Calculated properties

| crystal | case | theory | remark | enthalpy at 298 K with respect to the infinitely separated reactants [kJ/mol] |
|---|---|---|---|---|
| pre-reaction complex of the gas-phase addition MoO2Cl2 + NH3 → Mo(NH2O)(OH)Cl2 | singlet state | PW6B95-D3(BJ)//ωB97X-D3(BJ) | not checked against measurements | -63.8 |